First-principles data

* Mg2Cd3SeTe4 in I4mm: SevenNet-0 (machine-learned potential) (remark: without LO-TO splitting) highest-frequency Γ mode without LO–TO splitting 180 cm^-1